First-principles data

When Co$_{2}$F$_{2}$O$_{3}$Te (010) in Pnma (terminated by a half layer of TeO over O) is calculated with r2SCAN+U, the outward displacement of the outermost Te atoms relative to the slab centre is -0.21 Å and the outward displacement of the outermost O atoms relative to the slab centre is -0.14 Å. We ran r²SCAN on O$_{6}$RuSr$_{4}$ (11$\bar{2}$0) in R$\bar{3}$c (terminated by 2 Sr over 2 O) and found that its outward displacement of the outermost Sr atoms relative to the slab centre is -0.24 Å. When NiO$_{8}$P$_{2}$SrZn (01$\bar{1}$) in P$\bar{1}$ (terminated by 2 O over O) is calculated with r2SCAN+U, the outward displacement of the outermost O atoms relative to the slab centre is -0.11 Å. We ran r²SCAN on Al$_{2}$B$_{2}$Fe$_{3}$ (001) in P2/m (terminated by Al over Fe) and found that its outward displacement of the outermost Al atoms relative to the slab centre is -0.19 Å. We ran r²SCAN on AsCd$_{2}$Ge$_{2}$P$_{3}$ (100) in C2 (terminated by a half layer of P over CdGe) and found that its outward displacement of the outermost P atoms relative to the slab centre is 0.11 Å. When the (10-14) surface of Fe2(SO4)3 in R-3 (ending in O over Fe2O3) is calculated with r2SCAN+U, the outward displacement of the outermost O atoms relative to the slab centre is 0.10 Å. When B20 FeGe (100) in P2$_{1}$3 (terminated by Ge over Fe) is calculated with r²SCAN, the outward displacement of the outermost Ge atoms relative to the slab centre is 0.27 Å. We ran r²SCAN on CaSnZn (10$\bar{1}$0) in P6$_{3}$/mmc (terminated by Zn (out of ZnSn) over Sn (out of ZnSn) and 2 Ca) and found that its outward displacement of the outermost Zn atoms relative to the slab centre is -0.29 Å.